Simulation summary

## Ti₂CaO₅ (P1̄)
SCAN results
median optical transition energy: 6.810 eV

## chalcopyrite CuBSe₂ (I4̄2d), biaxial ε∥ = -3%, (001) plane
SOGGA11 results
median optical transition energy: 4.376 eV
total energy per atom referenced to zero strain: 12.90 meV/atom
⟨σ∥⟩ (tension positive): -4.164 GPa

## VNbCaO₆ (Cm), applied [010]–[100] shear of +4.5%
r2SCAN+rVV10 results
median optical transition energy: 6.655 eV

## Ca3CdO4 (Pmmm)
DFT (r2SCAN) results
median optical transition energy: 8.769 eV

## ordered In₀.₂Al₀.₈As₀.₈Sb₀.₂ (I4̄m2), at 8 GPa
DFT (PBEsol) results
median optical transition energy: 4.203 eV

## ScYCO (P6₃mc), lattice parameters set to YAlCO values
HSE06+BSE results
median optical transition energy: 4.945 eV

## LaSeH (P6̄m2)
evGW0@PBEsol results
remark: doubtful: the result may have an error that comes from the set-up or the analysis
median optical transition energy: 7.052 eV

## CuPt-type In₀.₅Ga₀.₅As
TASK results
median optical transition energy: 4.555 eV

## In₂Ca₃O₆ (I4/mmm), at 3 GPa
DFT (r2SCAN) results
median optical transition energy: 7.983 eV

## K2Li4SbAs (Pmm2)
DFT (r2SCAN) results
median optical transition energy: 4.010 eV

## HfOI₂ (R3m), at 1 GPa
r2SCAN+D3(BJ) results
median optical transition energy: 5.333 eV

## AlLiSe₂ (Aem2)
TASK results
median optical transition energy: 8.110 eV